DFT results

Bi$_{3}$F$_{5}$O$_{2}$ (No. 62) was studied in r²SCAN, where its mean Bader basin volume (Bi) equals 17.4 Å³, its mean Bader basin volume (O) equals 12.3 Å³ and its mean Bader basin volume (F) equals 14.1 Å³.
Al$_{3}$AuLa$_{2}$ (No. 69) was studied in r²SCAN, where its mean Bader basin volume (La) equals 23.8 Å³, its mean Bader basin volume (Au) equals 34.0 Å³ and its mean Bader basin volume (Al) equals 22.6 Å³.
GePdTe$_{4}$ (No. 36) was studied in r2SCAN+rVV10, where its mean Bader basin volume (Pd) equals 18.8 Å³, its mean Bader basin volume (Ge) equals 19.2 Å³ and its mean Bader basin volume (Te) equals 33.1 Å³.
Cr$_{2}$CsGaO$_{8}$ (No. 164) was studied in r²SCAN, where its mean Bader basin volume (Cs) equals 34.4 Å³, its mean Bader basin volume (Ga) equals 6.7 Å³, its mean Bader basin volume (Cr) equals 7.3 Å³ and its mean Bader basin volume (O) equals 16.8 Å³.
Within r²SCAN, InMg$_{3}$Sr$_{4}$ (No. 123) is found to have a mean Bader basin volume (Sr) of 24.6 Å³, a mean Bader basin volume (Mg) of 46.7 Å³ and a mean Bader basin volume (In) of 49.1 Å³.
Within r²SCAN, Li4SBr2 (P4122) is found to have a mean Bader basin volume (Li) of 4.0 Å³, a mean Bader basin volume (S) of 42.0 Å³ and a mean Bader basin volume (Br) of 47.2 Å³.
Within r²SCAN, AlAsO$_{6}$Zn$_{2}$ (No. 15) is found to have a mean Bader basin volume (Zn) of 10.0 Å³, a mean Bader basin volume (Al) of 3.2 Å³, a mean Bader basin volume (As) of 6.0 Å³ and a mean Bader basin volume (O) of 12.0 Å³.
Within r²SCAN, FeCo6Ge (P-6m2) is found to have a mean Bader basin volume (Fe) of 10.6 Å³, a mean Bader basin volume (Co) of 10.9 Å³ and a mean Bader basin volume (Ge) of 13.1 Å³.
Nb$_{5}$RhTi$_{2}$ (No. 55) was studied in r²SCAN, where its mean Bader basin volume (Ti) equals 11.4 Å³, its mean Bader basin volume (Nb) equals 18.4 Å³ and its mean Bader basin volume (Rh) equals 21.5 Å³.
Au$_{2}$PPd$_{8}$ (No. 71) was studied in r²SCAN, where its mean Bader basin volume (Pd) equals 15.6 Å³, its mean Bader basin volume (Au) equals 17.7 Å³ and its mean Bader basin volume (P) equals 11.5 Å³.
Within r²SCAN, MnPd9Te2 (P4/mmm) is found to have a mean Bader basin volume (Mn) of 11.3 Å³, a mean Bader basin volume (Pd) of 16.0 Å³ and a mean Bader basin volume (Te) of 18.8 Å³.
Within r²SCAN, CeCrOP (No. 129) is found to have a mean Bader basin volume (Ce) of 17.5 Å³, a mean Bader basin volume (Cr) of 12.2 Å³, a mean Bader basin volume (P) of 23.6 Å³ and a mean Bader basin volume (O) of 11.9 Å³.
Within r2SCAN+rVV10, pyrite-type CdSe$_{2}$ is found to have a mean Bader basin volume (Cd) of 18.0 Å³ and a mean Bader basin volume (Se) of 27.6 Å³.
Within r²SCAN, Ba2InGa3Sn4 (P-4m2) is found to have a mean Bader basin volume (Ba) of 29.0 Å³, a mean Bader basin volume (In) of 27.5 Å³, a mean Bader basin volume (Ga) of 23.4 Å³ and a mean Bader basin volume (Sn) of 32.0 Å³.
Ni2RuPt3 (Cmmm) was studied in r²SCAN, where its mean Bader basin volume (Ni) equals 10.1 Å³, its mean Bader basin volume (Ru) equals 13.0 Å³ and its mean Bader basin volume (Pt) equals 16.1 Å³.
Within r2SCAN+rVV10, ordered TlI$_{0.2}$Br$_{0.8}$ (No. 139) is found to have a mean Bader basin volume (Tl) of 33.2 Å³, a mean Bader basin volume (I) of 46.6 Å³ and a mean Bader basin volume (Br) of 39.9 Å³.
Within r2SCAN+U, Na2FeU2(C2O4)6·4H2O (P-1) is found to have a mean Bader basin volume (Na) of 9.4 Å³, a mean Bader basin volume (Fe) of 9.8 Å³, a mean Bader basin volume (U) of 15.7 Å³, a mean Bader basin volume (H) of 1.8 Å³, a mean Bader basin volume (C) of 5.0 Å³ and a mean Bader basin volume (O) of 15.6 Å³.
Within r²SCAN, SrCdP4O12 (P21/c) is found to have a mean Bader basin volume (Sr) of 17.4 Å³, a mean Bader basin volume (Cd) of 14.9 Å³, a mean Bader basin volume (P) of 2.8 Å³ and a mean Bader basin volume (O) of 16.0 Å³.
Within r²SCAN, Mn$_{2}$NPY (No. 63) is found to have a mean Bader basin volume (Y) of 13.8 Å³, a mean Bader basin volume (Mn) of 11.4 Å³, a mean Bader basin volume (P) of 19.6 Å³ and a mean Bader basin volume (N) of 13.5 Å³.
Within r2SCAN+rVV10, Br$_{3}$CsLiNa (No. 63) is found to have a mean Bader basin volume (Cs) of 38.5 Å³, a mean Bader basin volume (Na) of 9.4 Å³, a mean Bader basin volume (Li) of 3.8 Å³ and a mean Bader basin volume (Br) of 43.8 Å³.
Within r²SCAN, Pd$_{2}$Sn$_{3}$Sr$_{2}$ (No. 12) is found to have a mean Bader basin volume (Sr) of 20.5 Å³, a mean Bader basin volume (Pd) of 25.0 Å³ and a mean Bader basin volume (Sn) of 28.8 Å³.
Ru$_{3}$TaY$_{2}$ (No. 65) was studied in r²SCAN, where its mean Bader basin volume (Y) equals 13.9 Å³, its mean Bader basin volume (Ta) equals 14.4 Å³ and its mean Bader basin volume (Ru) equals 22.3 Å³.
C$_{3}$Ga$_{3}$Ta$_{2}$Y$_{4}$ (No. 15) was studied in r²SCAN, where its mean Bader basin volume (Y) equals 15.2 Å³, its mean Bader basin volume (Ta) equals 15.1 Å³, its mean Bader basin volume (Ga) equals 25.7 Å³ and its mean Bader basin volume (C) equals 16.1 Å³.
Br$_{2}$Cl$_{2}$KNbO (No. 5) was studied in r2SCAN+rVV10, where its mean Bader basin volume (K) equals 20.5 Å³, its mean Bader basin volume (Nb) equals 10.8 Å³, its mean Bader basin volume (O) equals 15.1 Å³, its mean Bader basin volume (Br) equals 35.4 Å³ and its mean Bader basin volume (Cl) equals 30.8 Å³.
TiNi2Cu2 (Immm) was studied in r²SCAN, where its mean Bader basin volume (Ti) equals 9.2 Å³, its mean Bader basin volume (Ni) equals 13.4 Å³ and its mean Bader basin volume (Cu) equals 11.8 Å³.
Within r²SCAN, Ba$_{2}$Ga$_{3}$In$_{4}$Pd (No. 115) is found to have a mean Bader basin volume (Ba) of 28.0 Å³, a mean Bader basin volume (Pd) of 25.1 Å³, a mean Bader basin volume (In) of 26.1 Å³ and a mean Bader basin volume (Ga) of 24.3 Å³.
Ac$_{3}$Pt$_{4}$Si$_{2}$ (No. 12) was studied in r²SCAN, where its mean Bader basin volume (Ac) equals 24.3 Å³, its mean Bader basin volume (Pt) equals 27.4 Å³ and its mean Bader basin volume (Si) equals 17.2 Å³.
TlSnSe3 (P-1) was studied in r2SCAN+rVV10, where its mean Bader basin volume (Tl) equals 31.9 Å³, its mean Bader basin volume (Sn) equals 18.6 Å³ and its mean Bader basin volume (Se) equals 31.8 Å³.
C$_{13}$H$_{18}$N$_{2}$O$_{3}$ (No. 4) was studied in r2SCAN+rVV10, where its mean Bader basin volume (C) equals 9.0 Å³, its mean Bader basin volume (H) equals 6.6 Å³, its mean Bader basin volume (O) equals 14.4 Å³ and its mean Bader basin volume (N) equals 12.6 Å³.
Br$_{8}$CaPbSr$_{2}$ (No. 10) was studied in r2SCAN+rVV10, where its mean Bader basin volume (Sr) equals 19.6 Å³, its mean Bader basin volume (Ca) equals 14.0 Å³, its mean Bader basin volume (Pb) equals 25.6 Å³ and its mean Bader basin volume (Br) equals 42.7 Å³.
P$_{2}$Se$_{7}$ (No. 2) was studied in r2SCAN+rVV10, where its mean Bader basin volume (P) equals 15.2 Å³ and its mean Bader basin volume (Se) equals 30.6 Å³.
Cr$_{2}$Cu$_{2}$O$_{7}$ (No. 43) was studied in r2SCAN+U, where its mean Bader basin volume (Cu) equals 10.3 Å³, its mean Bader basin volume (Cr) equals 7.5 Å³ and its mean Bader basin volume (O) equals 14.2 Å³.